r2SCAN meta-GGA predicts that GeSi2O6 in C222 (+3.6% biaxial strain in the (100) plane) has a mean electron effective mass of 0.52 m_e.
GFN1-xTB (tight binding) predicts that a sheet of W2S3Se has a mean electron effective mass of 0.41 m_e.
r2SCAN meta-GGA predicts that Pt2GeSi in P4/mmm has a density of states within about 0.2 eV of the Fermi level of 0.461 states/eV per atom and a mean Fermi velocity of 7.101 10⁵ m/s.
HSE06 hybrid DFT predicts that Nb2WMoO8 in C2/m ((100)-plane biaxial strain: +2.4%) has a largest spin moment on one atom of 1.343 μB.